Crystal, Symmetry, System, Method, Result
Ti3Ta, No. 44, "(100)-oriented surface, 5.6 Å thick film", PBEsol, average DOS within approximately ±0.2 eV of the Fermi level 1.684 states/eV per atom
NiAgCu2Al6, No. 156, -, LDA, calculated VBM–CBM gap 0.00 eV